We ran PBE+D3(BJ) on ordered Ti₀.₅Zr₀.₅S₂ (P3m1) (remark: doubtful: the gap is so narrow that the bands may be inverted) and found that its conduction-band effective mass is 0.98 m_e. When HfZrSi₂O₈ (I4̄m2) is calculated with LDA (remark: doubtful), the conduction-band effective mass is 1.94 m_e. When CsGeI₂Br (C2) is calculated with LDA (remark: doubtful), the conduction-band effective mass is 0.18 m_e. We ran PBEsol on Sc₂AlGaN₄ (Pmmm) and found that its conduction-band effective mass is 0.27 m_e. We ran PBEsol on ferroelectric LiTaO₃ (uniaxial strain ε = -2% along [112̄0]) (remark: doubtful) and found that its conduction-band effective mass is 0.85 m_e. We ran PBEsol on spinel CdAl₂O₄ (Fd3̄m) (uniaxial strain ε = -1.6% along [001]) and found that its conduction-band effective mass is 0.30 m_e. When ordered In₀.₅Sc₀.₅N (C2/m) is calculated with PBE (remark: doubtful), the conduction-band effective mass is 0.18 m_e. We ran vdW-DF2 on LiLa2RuO6 (P21/c) (-2.25% biaxial strain in the (010) plane) and found that its conduction-band effective mass is 1.55 m_e. When BaAg₂GeS₄ (I4̄2m) ((001) in-plane biaxial strain of +2%) is calculated with LAK, the conduction-band effective mass is 0.25 m_e. We ran r2SCAN on KInP2S7 (C2) (-3% biaxial strain in the (010) plane) (remark: doubtful) and found that its conduction-band effective mass is 1.58 m_e. When β-LiAlH₄ (uniaxial strain ε = -1% along [001]) is calculated with LAK, the conduction-band effective mass is 0.56 m_e. When GeSi₂N₄ (Cc) ((001) in-plane biaxial strain of +2%) is calculated with GFN1-xTB (tight binding), the conduction-band effective mass is 0.64 m_e.